Within PBEsol on HSE06 geometries, W on Al's site in wurtzite AlN (P63mc) (charge -1, spin 2, about Cs symmetry, nucleus: Al with 4 N at 1.85 to 1.91 Å, 3.07 Å from the atom with the most spin) (remark: sensitive to the k-mesh; the isotropic part lacks core polarization) is found to have an isotropic hyperfine parameter a for ²⁷Al of 9.13 MHz and a ²⁷Al dipolar hyperfine coupling b (A_∥ = a_iso + 2b) of 0.74 MHz.